Si(CH₃)(OSiH₃)₃ + H₂O → CH₄ + Si(OH)(OSiH₃)₃ (in water), undissociated solutes at 1 mol L⁻¹ in pure water, no explicit solvent molecules
functional: DLPNO-CCSD(T)/CBS//B3LYP-D4 plus ωB97M-V/SMD solvation
remark: checked against only a few measurements
free energy of reaction ΔGr (T = 25 °C): -96.8 kJ mol⁻¹

amorphous InGaZnO4, O atom (bonded to 2 In and 1 Ga at 1.86 to 2.14 Å), defect-free, quenched sample 1
functional: LAK on r2SCAN geometries
remark: such values missed their lab check; a learned potential made the glass; the sign means little, as η is near 1
C_Q(¹⁷O): 3.52 MHz

atomic chlorine (one atom) on a freestanding monolayer h-BN nanosheet with a single B-site vacancy, at its landing site
functional: r2SCAN+rVV10
maximum guest harmonic frequency in the rigid-sheet approximation: 416 1/cm
2nd highest harmonic vibrational frequency of the guest (sheet fixed): 170 1/cm
harmonic frequency of the adsorbate's 3rd highest mode (substrate held fixed): 111 1/cm

cleavage of the Ge–O bond by aqueous HF₂⁻ in the GeCl(OH)₂-OGeH₃ cluster model of GeO₂, 1 M etchant, 3 more waters treated explicitly, associative channel
functional: ωB97M-V/C-PCM//B3LYP-D4
remark: this method missed its lab check
Gibbs free energy of association of the separated reactants into the reactant complex at 25 °C: 8.3 kJ mol⁻¹
Gibbs free energy of the first transition state (Ge-F bond formation) relative to the separated reactants at 25 °C: 18.9 kJ mol⁻¹
free energy of intermediate 1 (adduct) at 25 °C with respect to the separated reactants: -11.6 kJ mol⁻¹
free energy of the hydrogen-transfer transition state TS2 with respect to the isolated reactants at 25 °C: 15.9 kJ mol⁻¹
Gibbs free energy change from the separated reactants to the second intermediate, an adduct, at 25 °C: 14.3 kJ mol⁻¹
Gibbs free energy change from the isolated reactants to transition state 3 (germanium–oxygen bond scission) at 25 °C: 32.0 kJ mol⁻¹

gaseous nHexNH2⁺, doublet, cation of: hexylamine
functional: ωB97X-D3(BJ)
length of the shortest C-H bond: 1.099 Å
longest C–H bond distance: 1.104 Å
minimum bond length d_min(C–C): 1.527 Å
d_max(C–C bond): 1.608 Å
d(C-N): 1.398 Å
d(N-H): 1.019 Å

a bilayer of α-In2Se3-type In2S3 (fourfold side up) on α-In2Se3-type In2S3 (fourfold side down) in AbBcA BaCcB stacking, sites lettered from the bottom, anions in capitals, doped by two symmetric gates, carriers at 300 K, atoms held fixed, steps are vacuum above minus below, each extrapolated to the plane midway between the outermost atoms
functional: rev-vdW-DF2 with spin-orbit coupling
remark: the same calculation in r2SCAN+rVV10 missed its lab check
potential jump when doped with 3×10¹³ h⁺/cm²: 8.4 mV
potential jump when doped with 1×10¹³ h⁺/cm²: 10.0 mV
potential jump when doped with 0.3×10¹³ h⁺/cm²: 10.8 mV
potential step ΔV at zero doping: 11.0 mV
potential step at an electron density of 0.3×10¹³ cm⁻²: 10.8 mV
potential step at an electron density of 1×10¹³ cm⁻²: 9.8 mV

surface reaction MoI₄_ads + Si_ads → MoI₃_ads + SiI_ads on Si-terminated Mo₅Si₃(110)
functional: optB88-vdW//rev-vdW-DF2
remark: the same calculation in rev-vdW-DF2 missed its lab check
barrier height from the separately adsorbed reactants: 0.44 eV

single C-for-Co substitution 0.7 Å under the terminating Si plane of CoSi₂(111)
functional: rev-vdW-DF2
remark: this method missed its lab check on pure metals; the thin clean slab is slightly more stable with its upper planes slid
formation energy of substitutional C from gaseous CH₄, yielding 2 H₂(g) and ferromagnetic bulk Co: 3.92 eV
E_segr from a like site at 3.8 Å depth to this site (negative if exothermic): -0.28 eV

I_Sc defect 2.6 Å beneath the Al/Sc-terminated (111) surface of Al₃Sc, I displaced from the lattice site after relaxation
functional: rev-vdW-DF2
remark: this method missed its lab check on pure metals; metastable, as a structure with a displaced host atom lies lower
E_f(I_Sc) vs. HI(g) − 0.5 H₂(g) and solid Sc: 2.97 eV
E_segr from a like site at 4.9 Å depth to this site (negative if exothermic): -2.04 eV

the gas-phase dissociative ionization e⁻ + SiF3 → SiF2⁺ + F + 2 e⁻
functional: B2GP-PLYP-D3(BJ)//ωB97X-D3(BJ)
remark: not checked against measurements
thermochemical threshold Eth(0 K): 15.15 eV

amorphous In-Ga-Zn-O (In:Ga:Zn = 2:1:1), Zn atom (bonded to 5 O at 1.99 to 2.47 Å), defect-free quenched configuration #6
functional: LAK on r2SCAN geometries
remark: such values missed their lab check; a learned potential made the glass
⁶⁷Zn quadrupole coupling C_Q (eQV_zz/h): -7.2 MHz

adsorbate-free Si(001)-(2x1), band of the Sb-H stretch of SbH2 bonded to Si (the lower in wavenumber of 2 such; one mode per cell) at the reacting site after the step SbH3(g) → SbH2* + H* (at the two atoms of one dimer (bare Si and bare Si)), A_cell = 2.4 nm²
functional: r2SCAN+rVV10
remark: the product may have lower forms
harmonic wavenumber: 1863 1/cm
anharmonic vibrational frequency in the Morse approximation: 1779 1/cm
harmonic wavenumber after deuteration (H → D): 1323 1/cm